Calculated properties

Compound, Space group, Theory, Result
cubic Al4CuLi4Si3, P-43m, r2SCAN, ratio of the second-greatest to the greatest of the three principal plasma energies 1; share of sunlight that a flat surface absorbs 49 %; transmittance of daylight through a film 10 nm thick 62 %; plasmonic quality −ε1/ε2 at 633 nm 0.35; reflectance at 633 nm 43 %; contrast of the reflectance between polarisations at 633 nm 0 points
epsilon-Cu15Si4, -, r2SCAN, ratio of the second-greatest to the greatest of the three principal plasma energies 1; share of sunlight that a flat surface absorbs 34 %; transmittance of daylight through a film 10 nm thick 27 %; plasmonic quality −ε1/ε2 at 633 nm 0.29; reflectance at 633 nm 56 %; contrast of the reflectance between polarisations at 633 nm 0 points
Ca4MgRu, F-43m, r2SCAN, ratio of the second-greatest to the greatest of the three principal plasma energies 1; share of sunlight that a flat surface absorbs 33 %; transmittance of daylight through a film 10 nm thick 36 %; plasmonic quality −ε1/ε2 at 633 nm 0.82; reflectance at 633 nm 68 %; contrast of the reflectance between polarisations at 633 nm 0 points
hexagonal SiTi3, P6_3/mmc, r2SCAN, ratio of the second-greatest to the greatest of the three principal plasma energies 0.72; share of sunlight that a flat surface absorbs 41 %; transmittance of daylight through a film 200 nm thick 0.00 %; plasmonic quality −ε1/ε2 at 555 nm 0.07; reflectance at 555 nm 58 %; contrast of the reflectance between polarisations at 555 nm 2 points
cubic Mg4Pb3Tl, Im-3m, r2SCAN, ratio of the second-greatest to the greatest of the three principal plasma energies 1; share of sunlight that a flat surface absorbs 17 %; transmittance of daylight through a film 10 nm thick 48 %; plasmonic quality −ε1/ε2 at 800 nm 3.63; reflectance at 800 nm 92 %; contrast of the reflectance between polarisations at 800 nm 0 points
cubic Hg2In3, I-43d, r2SCAN, ratio of the second-greatest to the greatest of the three principal plasma energies 1; share of sunlight that a flat surface absorbs 17 %; transmittance of daylight through a film 10 nm thick 20 %; plasmonic quality −ε1/ε2 at 633 nm 1.60; reflectance at 633 nm 83 %; contrast of the reflectance between polarisations at 633 nm 0 points
Ba3La2Ge2S4, R-3m, r2SCAN+rVV10, ratio of the second-greatest to the greatest of the three principal plasma energies 1; share of sunlight that a flat surface absorbs 64 %; transmittance of daylight through a film 200 nm thick 1 %; plasmonic quality −ε1/ε2 at 555 nm 0.00; reflectance at 555 nm 22 %; contrast of the reflectance between polarisations at 555 nm 5 points
CuSc6S8, Fm-3m, r2SCAN, ratio of the second-greatest to the greatest of the three principal plasma energies 1; share of sunlight that a flat surface absorbs 62 %; transmittance of daylight through a film 200 nm thick 2 %; plasmonic quality −ε1/ε2 at 555 nm 0.00; reflectance at 555 nm 15 %; contrast of the reflectance between polarisations at 555 nm 0 points
tetragonal AlCuOSe, P4/nmm, r2SCAN, ratio of the second-greatest to the greatest of the three principal plasma energies 1; share of sunlight that a flat surface absorbs 65 %; transmittance of daylight through a film 200 nm thick 0.00 %; plasmonic quality −ε1/ε2 at 555 nm 0.00; reflectance at 555 nm 37 %; contrast of the reflectance between polarisations at 555 nm 4 points
orthorhombic LaSi5Sr2, Cmcm, r2SCAN+rVV10, ratio of the second-greatest to the greatest of the three principal plasma energies 0.45; share of sunlight that a flat surface absorbs 45 %; transmittance of daylight through a film 10 nm thick 53 %; plasmonic quality −ε1/ε2 at 633 nm 0.38; reflectance at 633 nm 48 %; contrast of the reflectance between polarisations at 633 nm 26 points
orthorhombic CaIn2Ni, Cmcm, r2SCAN, ratio of the second-greatest to the greatest of the three principal plasma energies 0.86; share of sunlight that a flat surface absorbs 41 %; transmittance of daylight through a film 10 nm thick 26 %; plasmonic quality −ε1/ε2 at 633 nm 0.00; reflectance at 633 nm 48 %; contrast of the reflectance between polarisations at 633 nm 17 points
orthorhombic Ge3Li5Sb, Amm2, r2SCAN, ratio of the second-greatest to the greatest of the three principal plasma energies 0.99; share of sunlight that a flat surface absorbs 29 %; transmittance of daylight through a film 10 nm thick 44 %; plasmonic quality −ε1/ε2 at 633 nm 2.17; reflectance at 633 nm 68 %; contrast of the reflectance between polarisations at 633 nm 64 points
cubic In4SbTe3, Pm-3m, r2SCAN+rVV10, ratio of the second-greatest to the greatest of the three principal plasma energies 1; share of sunlight that a flat surface absorbs 42 %; plasmonic quality −ε1/ε2 at 800 nm 0.00; reflectance at 800 nm 41 %; contrast of the reflectance between polarisations at 800 nm 0 points
orthorhombic RuSiTa, Pnma, r2SCAN, ratio of the second-greatest to the greatest of the three principal plasma energies 0.79; share of sunlight that a flat surface absorbs 45 %; transmittance of daylight through a film 10 nm thick 18 %; plasmonic quality −ε1/ε2 at 633 nm 0.00; reflectance at 633 nm 53 %; contrast of the reflectance between polarisations at 633 nm 0 points
monoclinic N3O4Ti5, C2/m, r2SCAN, ratio of the second-greatest to the greatest of the three principal plasma energies 0.64; share of sunlight that a flat surface absorbs 54 %; transmittance of daylight through a film 200 nm thick 2 %; plasmonic quality −ε1/ε2 at 555 nm 0.00; reflectance at 555 nm 17 %; contrast of the reflectance between polarisations at 555 nm 24 points
hexagonal NbSe2Sn2, P6_3/mmc, r2SCAN, ratio of the second-greatest to the greatest of the three principal plasma energies 1; share of sunlight that a flat surface absorbs 35 %; transmittance of daylight through a film 10 nm thick 33 %; plasmonic quality −ε1/ε2 at 633 nm 0.42; reflectance at 633 nm 62 %; contrast of the reflectance between polarisations at 633 nm 16 points
orthorhombic Ca2MgPd2, Immm, r2SCAN, ratio of the second-greatest to the greatest of the three principal plasma energies 0.95; share of sunlight that a flat surface absorbs 35 %; transmittance of daylight through a film 10 nm thick 47 %; plasmonic quality −ε1/ε2 at 633 nm 0.86; reflectance at 633 nm 65 %; contrast of the reflectance between polarisations at 633 nm 21 points
monoclinic Al14SiTa2Zn3, C2/m, r2SCAN, ratio of the second-greatest to the greatest of the three principal plasma energies 0.93; share of sunlight that a flat surface absorbs 25 %; transmittance of daylight through a film 10 nm thick 8 %; plasmonic quality −ε1/ε2 at 633 nm 0.46; reflectance at 633 nm 74 %; contrast of the reflectance between polarisations at 633 nm 4 points
cubic AsGeMg6N2, Fm-3m, r2SCAN, ratio of the second-greatest to the greatest of the three principal plasma energies 1; share of sunlight that a flat surface absorbs 68 %; transmittance of daylight through a film 200 nm thick 12 %; plasmonic quality −ε1/ε2 at 555 nm 0.00; reflectance at 555 nm 23 %; contrast of the reflectance between polarisations at 555 nm 0 points
DyCu2P2, P-3m1, r2SCAN, ratio of the second-greatest to the greatest of the three principal plasma energies 1; share of sunlight that a flat surface absorbs 53 %; transmittance of daylight through a film 10 nm thick 50 %; plasmonic quality −ε1/ε2 at 633 nm 0.00; reflectance at 633 nm 31 %; contrast of the reflectance between polarisations at 633 nm 4 points
cubic HfMgNi4, F-43m, r2SCAN, ratio of the second-greatest to the greatest of the three principal plasma energies 1; share of sunlight that a flat surface absorbs 37 %; transmittance of daylight through a film 10 nm thick 28 %; plasmonic quality −ε1/ε2 at 633 nm 0.37; reflectance at 633 nm 59 %; contrast of the reflectance between polarisations at 633 nm 0 points
NiCu3Be4, I4/mmm, r2SCAN, ratio of the second-greatest to the greatest of the three principal plasma energies 1; share of sunlight that a flat surface absorbs 17 %; transmittance of daylight through a film 10 nm thick 49 %; plasmonic quality −ε1/ε2 at 800 nm 5.48; reflectance at 800 nm 94 %; contrast of the reflectance between polarisations at 800 nm 1 points
rhombohedral Al5Cu5Zn2, R-3m, r2SCAN, ratio of the second-greatest to the greatest of the three principal plasma energies 1; share of sunlight that a flat surface absorbs 32 %; transmittance of daylight through a film 10 nm thick 19 %; plasmonic quality −ε1/ε2 at 532 nm 0.26; reflectance at 532 nm 60 %; contrast of the reflectance between polarisations at 532 nm 12 points
Li2MgB3, P63/mmc, r2SCAN, ratio of the second-greatest to the greatest of the three principal plasma energies 0.30; share of sunlight that a flat surface absorbs 48 %; transmittance of daylight through a film 10 nm thick 77 %; plasmonic quality −ε1/ε2 at 633 nm 5.13; reflectance at 633 nm 38 %; contrast of the reflectance between polarisations at 633 nm 89 points
monoclinic CdRhSr2, P2_1/m, r2SCAN, ratio of the second-greatest to the greatest of the three principal plasma energies 0.91; share of sunlight that a flat surface absorbs 45 %; transmittance of daylight through a film 10 nm thick 32 %; plasmonic quality −ε1/ε2 at 633 nm 0.11; reflectance at 633 nm 52 %; contrast of the reflectance between polarisations at 633 nm 13 points
orthorhombic Ge7Y3, Cmmm, r2SCAN, ratio of the second-greatest to the greatest of the three principal plasma energies 0.87; share of sunlight that a flat surface absorbs 33 %; transmittance of daylight through a film 10 nm thick 18 %; plasmonic quality −ε1/ε2 at 633 nm 0.30; reflectance at 633 nm 65 %; contrast of the reflectance between polarisations at 633 nm 14 points
Mg17Ga12, I-43m, r2SCAN, ratio of the second-greatest to the greatest of the three principal plasma energies 1; share of sunlight that a flat surface absorbs 18 %; transmittance of daylight through a film 10 nm thick 11 %; plasmonic quality −ε1/ε2 at 250 nm 3.86; reflectance at 250 nm 84 %; contrast of the reflectance between polarisations at 250 nm 0 points
Ba3La2Ge2Se4, R-3m, r2SCAN+rVV10, ratio of the second-greatest to the greatest of the three principal plasma energies 1; share of sunlight that a flat surface absorbs 66 %; transmittance of daylight through a film 200 nm thick 1 %; plasmonic quality −ε1/ε2 at 555 nm 0.00; reflectance at 555 nm 20 %; contrast of the reflectance between polarisations at 555 nm 4 points
orthorhombic BLi2, Cmcm, r2SCAN, ratio of the second-greatest to the greatest of the three principal plasma energies 0.62; share of sunlight that a flat surface absorbs 47 %; transmittance of daylight through a film 10 nm thick 41 %; plasmonic quality −ε1/ε2 at 633 nm 0.21; reflectance at 633 nm 48 %; contrast of the reflectance between polarisations at 633 nm 39 points
orthorhombic AlNZr3, Cmcm, r2SCAN, ratio of the second-greatest to the greatest of the three principal plasma energies 0.58; share of sunlight that a flat surface absorbs 48 %; transmittance of daylight through a film 10 nm thick 26 %; plasmonic quality −ε1/ε2 at 633 nm 0.00; reflectance at 633 nm 50 %; contrast of the reflectance between polarisations at 633 nm 5 points
hexagonal As3Y5, P6_3/mcm, r2SCAN, ratio of the second-greatest to the greatest of the three principal plasma energies 0.65; share of sunlight that a flat surface absorbs 56 %; transmittance of daylight through a film 10 nm thick 43 %; plasmonic quality −ε1/ε2 at 555 nm 0.00; reflectance at 555 nm 37 %; contrast of the reflectance between polarisations at 555 nm 1 points
BaZr2N3, P-3m1, r2SCAN, ratio of the second-greatest to the greatest of the three principal plasma energies 1; share of sunlight that a flat surface absorbs 58 %; transmittance of daylight through a film 10 nm thick 83 %; plasmonic quality −ε1/ε2 at 633 nm 0.00; reflectance at 633 nm 9 %; contrast of the reflectance between polarisations at 633 nm 9 points